Mn3Ir (space group P63/mmc) was studied in GGA-PBEsol, where its mean atomic volume equals 11.3 Å³ per atom. Within LDA, LiMg$_3$ (space group Fm-3m) is found to have a mean atomic volume of 20.4 Å³ per atom.